First-principles data

Ba2 I1 P1 in R3m
functional: DFT-r2SCAN
ρ: 4.408 g/cm³
⟨d_NN⟩: 3.322 Å
unit-cell parameter a: 4.694 Å
unit-cell parameter c: 25.61 Å
mean bond length between the Ba site and its 3 nearest neighbours: 3.193 Å
expt.: Ba2 I1 P1 (anti-α-NaFeO2 type, R-3m): density 4.48 g/cm³

Ac1 K2 S4 Sb1 in P2/m
functional: DFT-PBEsol
remark: doubtful
electron effective mass: 0.35 m0